Calculated properties

According to PBEsol, ordered Hf0.5Zr0.5Pd6In in I4/mmm has a K0 of 184 GPa. According to PBEsol, InN (indium nitride) in P42/mnm (-1.5% biaxial strain in the (001) plane, other dimensions held) has a total energy per atom referenced to zero strain of 6.671 meV per atom and a mean in-plane stress (negative in compression) of -4.068 GPa. According to r²SCAN+rVV10, GePb8C3 in P3m1 (-1% biaxial strain in the (0001) plane) has a mean density of states in a window of roughly ±0.4 eV centred on EF of 0.419 states/eV per atom and a mean in-plane stress (negative in compression) of -0.980 GPa. According to PET-MAD-S 1.6 (machine-learned potential), the Ti-In compound Ti5In3 in Cmmm has a polycrystalline shear modulus in the Voigt-Reuss-Hill approximation of 43.97 GPa, a polycrystalline Young's modulus (Hill) of 114.1 GPa, a Poisson's ratio (Hill) of 0.297, a longitudinal sound speed in the polycrystalline material of 4.836 km/s, an isotropic aggregate VS of 2.598 km/s and a Debye temperature derived from elastic moduli of 325.9 K. At the r2SCAN level, RbLiTeBr4Cl2 in C2 shows an electron band mass of 1.37 m0. According to r²SCAN+D3(BJ), MgO10 in P4/mmm has a lowest optical phonon frequency at Γ (imaginary shown as negative) of -272.0 cm^-1, a reflectivity at 589 nm of 94.37 %, a refractive index at 589 nm of 0.076, an extinction coefficient at 589 nm of 2.056, a refractive index at 193 nm of 0.900 and an extinction coefficient at 193 nm of 0.659. At the mBEEF level, FeSbO4 in I41md (spins ferromagnetic) shows a calculated band gap of 0.45 eV. At the PET-OMAD-S+D3(BJ) (machine-learned potential) level, Li5NI2 in Immm shows an average volume per atom of 18.4 Å³/atom.